Simulation summary

W [Im-3m], ordered alloy with V substituting for 1 of 16 W atoms, uncharged W15V ordered cell, symmetry Pm-3m, pulled along [100] under uniaxial stress / RPBE / tensile Cauchy stress σ at a strain of 1% 3.92 GPa / tensile Cauchy stress σ at a strain of 2.5% 9.28 GPa / tensile Cauchy stress σ at a strain of 5% 16.6 GPa / tensile Cauchy stress σ at a strain of 7.5% 22.2 GPa / tensile Cauchy stress σ at a strain of 10% 25.8 GPa / tensile Cauchy stress σ at a strain of 12.5% 27.4 GPa
step ZrBr2* + H* → ZrBr* + HBr* on ZrSi2(021) in the setting with c < a < b, Si-terminated / rev-vdW-DF2 (remark: this method puts whole depositions too far uphill) / reaction energy at infinite separation of the adsorbed species 2.07 eV
decomposition step of surface-bound cyclic CH2CH2CH2CH2CHCH to cyclic CH2CH2CH2CHCHCH plus adsorbed H on Ir(100) / RPBE//rev-vdW-DF2 (remark: not checked against measurements) / reaction energy at infinite separation of the adsorbed species -0.39 eV
Ti5Si3 [P63/mcm], Rh on Si's site / optB86b-vdW on r²SCAN geometries (remark: not checked against measurements) / dissolution energy of Rh with elemental bulk Rh and Si as reference states 1.17 eV
amorphous Al2O3 on amorphous SiO2, Si atom (bonded to 4 O at 1.58 to 1.81 Å; 2.4 Å from the defect's centre; 4.5 Å into the amorphous SiO2 from the interface) at an O vacancy (charge +2; 2.9 Å into the amorphous SiO2 from the interface) in a stack / HSE06 (remark: one small model of the interface) / IAO-derived net atomic charge q(Si) in the ground state 1.85 e
clean ZrN(100) surface, ordered monolayer of the carboxylic acid C7H6O2 (R-COOH → RCOO* + ½ H2, R = phenyl) / rev-vdW-DF2 (remark: this kind of calculation missed its lab check) / SAM packing density with the lowest energy per adsorbate (3.18 vs 3.82 vs 4.77) 4.77 molecules/nm²
SiC [P6_3mc], primary knock-on silicon atom, 4H structure, one of the nonequivalent lattice sites, 4-fold coordinated by C, 192-atom simulation cell, T = 0 K, initial velocity along [1 -0.61 -0.39 0.7] at 33° to a nearest-neighbor direction, aimed 0.7 Å wide of the Si atom 3.0 Å ahead / r²SCAN molecular dynamics (remark: not checked against measurements; from the kinematics of one head-on collision with a free atom) / E_min of H ions to transfer E_d (any surviving defect) 579 eV / E_min of He ions to transfer E_d (any surviving defect) 177 eV / E_min of B ions to transfer E_d (any surviving defect) 96.5 eV / E_min of F ions to transfer E_d (any surviving defect) 80.5 eV / E_min of Ar ions to transfer E_d (any surviving defect) 79.9 eV / E_min of As ions to transfer E_d (any surviving defect) 97.7 eV
BN [F-43m], magnesium–silicon complex (Mg_B–Si_B), global-minimum configuration found for each charge state / HSE06 (remark: not checked against measurements) / formation energy relative to the unstrained crystal at -1.5% hydrostatic volume strain, charge +1, Fermi energy at the valence band edge 629 meV / formation energy relative to the unstrained crystal at +1.5% hydrostatic volume strain, charge +1, Fermi energy at the valence band edge -614 meV / change in defect formation energy at -2% biaxial strain in the (001) plane, most favorable orientation, charge state +1, Fermi level at the VBM 1325 meV / E_form(ε = -1%) − E_form(ε = 0), uniaxial σ ∥ [110], q = +1, E_F = E_V, lowest-energy orientation 327 meV / E_form(ε = +1%) − E_form(ε = 0), uniaxial σ ∥ [110], q = +1, E_F = E_V, lowest-energy orientation -300 meV
IrSi [Pnma], zirconium substitutional on silicon (Zr_Si), rich limits from the elemental reference phases or the onset of spontaneous vacancy formation, neglecting secondary compound phases / optB86b-vdW on r²SCAN geometries (remark: not checked against measurements) / solution energy of Zr under Ir-rich conditions, relative to bulk Zr -0.61 eV / solution energy of Zr under Si-rich conditions, relative to bulk Zr 0.69 eV
RuO2 [P42/mnm], interstitial Cl, most stable site, Cl takes a site of O and pushes that atom out, Cl next to 3 Ru and 8 O, host O displaced off the lattice sites, Cl taken from HCl with release of H2 / r2SCAN (remark: not checked against measurements; run without spin, though r2SCAN would give the crystal moments) / solution energy E_sol excluding zero-point energy 6.14 eV / E_sol (with ZPE) 6.15 eV
pristine wurtzite ZnO(10-10), reaction InMe3 → InMe2* + Me* (dissociative adsorption), in-plane supercell area 1.34 nm² / r²SCAN+rVV10 / Bader charge of reacting Zn (TS) 1.21 e / Bader charge of reacting O (TS) -1.29 e / Bader charge of reacting In (TS) 1.33 e / Bader charge of reacting C (TS) -0.55 e
Ru(0001) with a terrace I coverage of 1.0 nm⁻², etch step *RuI + *I → RuI2(g) (the Ru is an adatom, and takes I from the terrace), 1.01 nm² slab cell / transition-state theory on rev-vdW-DF2//r²SCAN+rVV10 (remark: not checked against measurements; its electronic state is in doubt; the initial surface has a lower form; the products lie above the transition state) / log10 of the rate constant for crossing the barrier (in s⁻¹) at 25 °C 10.8 / log10 of the rate constant for crossing the barrier (in s⁻¹) at 250 °C 11.5 / log10 of the rate constant for crossing the barrier (in s⁻¹) at 600 °C 11.9
Pca2₁ HfO2 with Mg on 6.25% and Nb on 12.5% of the cation sites, stress-free, Hf26Nb4Mg2O64 SQS supercell, one configuration / PBEsol / average clamped static dielectric constant 24.5 / clamped static relative permittivity along a (long axis) 21.9 / low-frequency dielectric constant along [010], clamped cell 26.9 / static dielectric constant along the polar c axis at fixed strain 24.9
bare Ge(100) p(2×2) surface with tilted dimers, C atom (in C8H24N4Ta; bonded to 3 H and N; one of 8 alike) of reacted Ta(NMe2)5 (split into C8H24N4Ta (on Ge) and C2H6N (on Ge)), coverage 0.78 × 10¹⁴ cm⁻² / r²SCAN ΔSCF on r²SCAN+rVV10 geometries (remark: not checked against measurements; other products may be lower) / ΔE_B(C 1s) relative to C bonded to 3 H and N in the free Ta(NMe2)5 molecule 0.41 eV / initial-state part of the C 1s shift (relative to C bonded to 3 H and N in gaseous Ta(NMe2)5) 1.51 eV / final-state (screening) part of the C 1s shift (relative to C bonded to 3 H and N in gaseous Ta(NMe2)5) -1.10 eV
Si-N bond breaking by aqueous N(CH3)4⁺/OH⁻ etchant in the Si nitride model cluster Si(OH)3-NHSi(OH)3, 3 additional explicit water molecules, 1 M preassociated etchant, associative pathway / ωB97M-V/C-PCM//B3LYP-D4 (remark: this method missed its lab check) / Gibbs energy ΔG of the post-reactive complex relative to the reactants at infinite separation (25 °C) -75.3 kJ/mol
Mo [Im-3m], iodine interstitial (I_i), preferred site, I with 9 neighboring Mo, host Mo displaced from regular lattice positions, I referenced to gas-phase I2 / r²SCAN+rVV10 on rescaled r²SCAN geometries (remark: not checked against measurements; the small cell strains the interstitial, raising its energy) / solution energy E_sol excluding zero-point energy 10.92 eV / solution energy including r2SCAN zero-point energy 10.96 eV
m-HfO2, scandium–silicon complex (Sc_Hf–Si_Hf), charge 0, spin 1/2, about C1 symmetry, nucleus: O with 1 O at 2.10 Å and 3 Hf at 2.10 to 2.16 Å, 2.1 Å from the atom with the most spin / PBEsol on HSE06 geometries (remark: a lower, rearranged state exists) / isotropic part of the ¹⁷O hyperfine tensor -55.6 MHz / electron–nuclear dipolar coupling constant T for ¹⁷O (A∥ = A_iso + 2T) -68.1 MHz / quadrupolar coupling constant χ of oxygen-17 -5.35 MHz / integrated spin magnetization in the atom's Voronoi volume 0.426 electrons
a single Zr adatom on Ta(100) / r²SCAN+rVV10 (remark: this method missed its lab check on barriers; functionals disagree on its spin) / adatom migration barrier for hopping in the most favorable direction 0.532 eV
CHCHCHCH adsorbed on Hf/N-terminated HfN(100) / rev-vdW-DF2 / net charge of the adsorbed species by Bader analysis -1.64 e / ΔΦ (after minus before adsorption) at one adsorbate per 1.03 nm² 0.56 eV / highest harmonic vibrational frequency of the adsorbate 2958 cm⁻¹
reaction 8/3 CoAl(s) + Co(tmeda)Cl2(g) → 2 AlN(s) + 11/3 Co(s) + 2 C(s) + 1/3 [AlCl3]2(g) + 4 CH4(g), tmeda: tetramethylethylenediamine / RPBE//rev-vdW-DF2 (remark: this method missed its lab check, putting depositions too far uphill) / electronic contribution to the reaction energy -6.58 eV / free energy of reaction, ΔG_r, at 200 °C and a partial pressure of 1 bar for each gas -9.08 eV / free energy of reaction, ΔG_r, at 300 °C and a partial pressure of 1 bar for each gas -9.51 eV / free energy of reaction, ΔG_r, at 400 °C and a partial pressure of 1 bar for each gas -9.94 eV
anatase TiO2 [I4_1/amd], iron substitutional on titanium (Fe_Ti), spin-polarized, total moment 4 μB at charge state +2 and 3 μB at charge state +1 / HSE06 (remark: the same atoms are lower as another defect; the spin is unsure; the carrier changes its orbital on the way; the host also self-traps holes; from an extrapolated curve; such barriers missed their lab check, and real ones can be far lower) / ΔE_b for hole capture, q = +1 (classical, from potential energy curves along the configuration coordinate) 0.02 eV
reaction Ni(EtCp)2* → Ni(cyclo[C(CHCH3)CHCHCHCH])(EtCp)* + H* on Ni/Si-terminated NiSi(111) precovered with 2.6 H per nm², slab cell with a surface area of 1.54 nm² / optB88-vdW//rev-vdW-DF2 (remark: the same calculation in rev-vdW-DF2 missed its lab check on clean surfaces' barriers; any barrier to entering the layer is left out) / apparent activation energy relative to the gas-phase reactant -0.93 eV
adsorbate-free β-Ga2O3(010), surface Ga atom (bonded to 3 O, and to Cl of the adsorbate; 0.3 Å below the adsorbate-free surface's top heavy atom; one of 5 alike) beside reacted TaCl5 (split into Cl4Ta (on Ga and O) and Cl (on Ga)), coverage 0.73 × 10¹⁴ cm⁻² / HSE06 ΔSCF on r²SCAN+rVV10 geometries (remark: its lab check passed, but had no case like this; the surface is metastable, as it has a lower form; other products may be lower) / ΔBE(Ga 2p3/2) vs. the substrate peak 0.26 eV
amorphous As2Se3 with one added Ni atom, for q = -1, averaged over cells with only the lowest-energy site of each counted / r2SCAN (remark: a learned potential made the glass; the guest binds to a flaw of the glass in some cells) / Bader charge on the Ni atom 0.23 e / N↑ − N↓ 1 μB